When MgSbTe (space group Cm) is calculated with r2SCAN+rVV10, the density is 4.67 g/cm³, the energy above competing phases is 18 meV/atom, the cohesive energy is 3.04 eV/atom and the states at Fermi level is 0.07 per eV per atom.

We ran r2SCAN+rVV10 on As<sub>4</sub>Ga<sub>2</sub>MgSi (space group I-4) and found that its formation energy is -0.39 eV/atom.

When Ge<sub>3</sub>N<sub>3</sub>Y (space group P-3m1) is calculated with r2SCAN meta-GGA, the formation energy is -0.30 eV/atom.

When BeF<sub>4</sub>O<sub>10</sub>SeTe<sub>4</sub> (space group Pm) is calculated with HSE06+D3, the formation energy is -1.41 eV/atom.

We ran r2SCAN+rVV10 on LiNaS (space group P-62m) and found that its formation energy is -1.37 eV/atom.

When the (110) surface of LiCd2InTe4 (space group Pmn21) is calculated with r2SCAN meta-GGA, the surface energy is 0.23 J/m2.

When InN<sub>2</sub>TiW (space group C2/m) is calculated with r2SCAN meta-GGA, the net magnetic moment is 0.00 μB/atom.

When MnO<sub>3</sub>Ru (space group R-3) is calculated with r2SCAN+U, the shear modulus is 20 GPa and the Young's modulus is 56 GPa.

When the (01-15) surface of Mn<sub>3</sub>MoO<sub>6</sub> (space group R3) is calculated with r2SCAN+U (remark: may be polar), the surface energy is 1.00 J/m2.

When Co<sub>6</sub>GaGe (space group P-6m2) (double counting: fixed, bands: pbesol, kelvin: 600) is calculated with PBEsol+DMFT at 600 K with a fixed double counting, the magnetic ions' share of the states at the poorer edge of the gap by DMFT, taken as 0 if there is no gap or a wide band sets it is 0.00 %.

When As<sub>2</sub>CdPb<sub>2</sub> (space group R-3m) is calculated with r2SCAN+rVV10, the shear modulus is 19 GPa and the Young's modulus is 50 GPa.

We ran PBEsol+DMFT at 600 K with a fixed double counting, paramagnetic on BeMn<sub>6</sub>Nb<sub>4</sub>Ni (space group P-3m1) (double counting: fixed, bands: pbesol, kelvin: 600) and found that its paramagnet's gap by DMFT is 0.0 eV, its mass enhancement by DMFT is 1.35, its electronic heat capacity coefficient γ by DMFT, per formula unit is 20.0 mJ/(mol K²), its paramagnet's largest lasting local moment along one axis by DMFT is 0.36 μB and its largest instantaneous local moment along one axis by DMFT is 2.01 μB.

We ran r2SCAN+rVV10 on GeRhY (space group Pnma) and found that its formation energy is -1.06 eV/atom.

We ran r2SCAN meta-GGA on the (01-15) surface of C<sub>3</sub>Cr<sub>2</sub>Nb<sub>2</sub> (space group R-3m) and found that its work function is 3.84 eV.

We ran r2SCAN meta-GGA on FePtBe2 (space group I4/mmm) and found that its bulk modulus is 181 GPa.

When YMnFeB2 (space group I-4m2) is calculated with r2SCAN meta-GGA (remark: the magnetic order is undecided), the net magnetic moment is 0.00 μB/atom.

When SrGdMnGeO6 (space group P21) is calculated with r2SCAN+U, the volume is 11.4 Å³/atom.

We ran HSE06+D3 on In<sub>2</sub>Se<sub>3</sub>Tl<sub>2</sub> (space group P2<sub>1</sub>/c) and found that its formation energy is -0.50 eV/atom.

We ran r2SCAN with spin-orbit coupling in second variation on L10 CoNi (space group P4/mmm) and found that its orbital moment of the most magnetic atom in r2SCAN is 0.073 μB.

We ran r2SCAN meta-GGA on Fe<sub>2</sub>Rh<sub>3</sub>Sn<sub>3</sub>Ti<sub>3</sub> (space group Imm2) and found that its density is 8.58 g/cm³, its energy above competing phases is 24 meV/atom, its cohesive energy is 5.05 eV/atom and its states at Fermi level is 0.56 per eV per atom.

When ordered Cu<sub>2</sub>Te<sub>0.5</sub>Se<sub>2.5</sub> (space group Pmmn) is calculated with PBEsol+DMFT at 600 K with a fixed double counting, the magnetic ions' share of the states at the poorer edge of the gap by DMFT, taken as 0 if there is no gap or a wide band sets it is 0.00 %.

We ran r2SCAN+U+rVV10 on cubic perovskite thallium manganese chloride (space group Pm-3m) and found that its density is 4.89 g/cm³ and its energy above competing phases is 16 meV/atom. In experiments on TlMnCl3 (phase not stated), the density is 4.74 g/cm³ (297 K, immersion in n-dodecane).

We ran r2SCAN+rVV10 on LiTlBr4 (space group I-4) and found that its volume is 31.4 Å³/atom.

We ran r2SCAN meta-GGA on AsCrMg (space group P4/nmm) and found that its largest atomic moment is 3.38 μB, its magnetisation is 0.00 T, its size of the spin polarisation at Fermi level is 0.00 % and its lead of parallel spins over the best other order is -438 meV per magnetic atom.